PBEsol predicts that GaAlAsSb (#160) has a calculated band gap of 0.38 eV. PBE+D3(BJ) predicts that a sheet of In3GaSe4 (Pm) (2 layers) has a calculated band gap of 1.08 eV.